Crystal	Space group	Method	net magnetization [Bohr magnetons per atom]
LiV4NS4	R-3m	LDA	0.00
zhangpeishanite (BaClF)	-	r2SCAN+rVV10	0.00
Ag1 F6 Ga1 Tl2	Fm-3m, #225	r2SCAN	0.00
Co1 Ni1 P1 S3	Pmn21, #31	r2SCAN+rVV10	0.00
NiThS	P63/mmc	r2SCAN	0.00
As1 Cu1 Na2	P63/mmc, #194	r2SCAN+rVV10	0.00
Ba3 N1 Sn1	P4/mmm, #123	r2SCAN	0.16
K2 O3 Tc1	C2/m, #12	r2SCAN	0.00
Hf3Ir3Ge2Sb	P-62m	r2SCAN	0.00
Ag3 O2	Immm, #71	r2SCAN	0.00
K3SiF7	R-3	PBE	0.00
Mg1 Mn1 Te2	Pna21, #33	r2SCAN+rVV10	0.00
YHf4N5	P63/mmc	r2SCAN	0.00
LiCuMnS2	P2/m	r2SCAN	0.00
Fe1 N2 Re1	P-6m2, #187	r2SCAN	0.79
Al1 Ni1	P213, #198	PBE	0.00